LMBJ predicts that monoclinic MgGeO3 (P21/m, #11) (ε_[010] = -1.5%, uniaxial) has a CBM effective mass of 0.53 m₀.

DFT-LDA predicts that C6H11F6N2P (P21/c) (at 2 GPa) has a CBM effective mass of 3.46 m₀.